We ran DFT-PBEsol on the (20-3) Zr4Zn2O surface [C2/m, No. 12] and found that its work function is 3.7 eV.